Within optB88-vdW, N_C in TiTaC₂ (I4₁/amd) (substituted fraction x = 1/16) is found to have an electronic density of states near the Fermi level (within about 0.4 eV) of 0.293 states/eV per atom.
Within HSE06+D3(BJ), V_Ta× (site 2 of 2) in Hf₃Ta₂S₃Se₇ (P3m1) (45 atoms per supercell) is found to have an electronic density of states near the Fermi level (within about 0.4 eV) of 0.182 states/eV per atom.
Within r2SCAN, TaIrRhZn (I4̄m2) is found to have an electronic density of states near the Fermi level (within about 0.4 eV) of 0.274 states/eV per atom.
A neutral Mg-on-Sn antisite in Sr2Mg6Sn3 (P31m) (33-atom cell) was studied in r²SCAN+rVV10, where its electronic density of states near the Fermi level (within about 0.4 eV) equals 0.341 states/eV per atom.
Within r²SCAN+SOC, Nb substituting for Ta (11-fold site) in TaRuB (Pmma) (1 in 12) (remark: doubtful: the cells may differ in a second way, such as a distortion that only some of them made, so their differences needn't come from the stated change) is found to have an electronic density of states near the Fermi level (within about 0.4 eV) of 0.457 states/eV per atom.
Sr₂CdAl₇ (P4̄m2) was studied in PBEsol, where its electronic density of states near the Fermi level (within about 0.4 eV) equals 0.248 states/eV per atom.
V_W× in TaNbW₂S₈ (P6̄m2) (48 atoms per supercell) was studied in rVV10, where its electronic density of states near the Fermi level (within about 0.4 eV) equals 0.524 states/eV per atom.
Ni_Cu in AgCuIn₄ (Fmmm) (substituted fraction x = 1/4) was studied in LDA, where its electronic density of states near the Fermi level (within about 0.4 eV) equals 0.392 states/eV per atom.
Sb_Si (site 2 of 3) in Ca₂Pt₃PdSi₄ (C222) (substituted fraction x = 1/12) was studied in OFR2, where its electronic density of states near the Fermi level (within about 0.4 eV) equals 0.435 states/eV per atom.
Gaᵢ× in Pt₂GaSi (P2₁/m) (32 atoms per supercell) was studied in HSE06, where its electronic density of states near the Fermi level (within about 0.4 eV) equals 0.175 states/eV per atom.
Bi_Se (site 4 of 4) in SnPtSe₄ (P3̄m1) (substituted fraction x = 1/24) was studied in HSE06+D3(BJ), where its electronic density of states near the Fermi level (within about 0.4 eV) equals 0.191 states/eV per atom.
Within optPBE-vdW, a neutral Sc vacancy in ScNi2Ga (Fm-3m) (32-atom cell) is found to have an electronic density of states near the Fermi level (within about 0.4 eV) of 0.743 states/eV per atom.